## bare Ag(111), reaction MoCl5 → MoCl4* + Cl* (dissociative adsorption), 1.15 nm² cell
r²SCAN+rVV10 results
Bader charge of the reacting Mo atom at the transition state: 1.54 e
Bader charge of the reacting Cl atom at the transition state: -0.55 e